{"compound": "TaCoP", "space_group": "Pnma, orthorhombic", "method": "r²SCAN", "magnetic moment [μB/atom]": 0.2}
{"compound": "MgGa₂SnN₄", "space_group": "Pmn2₁, orthorhombic", "method": "G0W0 with spin-orbit coupling", "calculated band gap [eV]": 2.8}
{"compound": "SrI4", "space_group": "P-1", "method": "Boltzmann equation in the hybrid HSE06", "share of the lattice thermal conductivity that is tunnelling between modes at 300 K by the Boltzmann equation in HSE06 [%]": 27.99, "ratio of the best direction's lattice thermal conductivity to the worst's at 300 K by the Boltzmann equation in HSE06": 2.70, "lattice thermal conductivity in its worst direction at 300 K by the Boltzmann equation in HSE06 [W/(m K)]": 0.19, "mean width of the phonons, as a share of their frequency, at 300 K by the Boltzmann equation in HSE06 [%]": 6.71, "mean lattice thermal conductivity in HSE06 at 300 K [W/(m K)]": 0.334}
{"compound": "Sc2GeO5", "space_group": "C2/c", "method": "r²SCAN", "bulk modulus [GPa]": 129}